mBEEF predicts that BaO3Sn2 (space group C2/c, no. 15) (remark: doubtful: it includes the strain energy of another functional's geometry) has a formation energy of -2.0 eV atom⁻¹.
AM05 gives D019 Fe3Ga (+3% biaxial strain in the (0001) plane) a magnetization M of 1.6 μB/atom.